GeIrSe (space group P21, monoclinic) / r2SCAN / nonpolar reference energy per atom above the polar state 322 meV per atom
Ba2ScGaTe5 (space group Cmc21, orthorhombic) / r²SCAN+rVV10 / nonpolar reference energy per atom above the polar state 138 meV per atom
Mg2Sn3O8 (space group P63mc, hexagonal) / r2SCAN / nonpolar reference energy per atom above the polar state 290 meV per atom
Bi3(TeO6)(BO3) (space group P63) / r2SCAN / nonpolar reference energy per atom above the polar state 540 meV per atom
LiIO3 (space group Pna21) / r2SCAN / nonpolar reference energy per atom above the polar state 425 meV per atom
SrCaMgSbAs (space group Cmc21, orthorhombic) / r²SCAN+rVV10 / nonpolar reference energy per atom above the polar state 62.1 meV per atom
Ba2YInTe5 (space group Cmc21, orthorhombic) / r²SCAN+rVV10 / nonpolar reference energy per atom above the polar state 141 meV per atom
MgHgSe2 (space group P3m1, trigonal) / r²SCAN+rVV10 / nonpolar reference energy per atom above the polar state 98.6 meV per atom
Ba2RuOF6 (space group Cc, monoclinic) / r2SCAN / nonpolar reference energy per atom above the polar state 190 meV per atom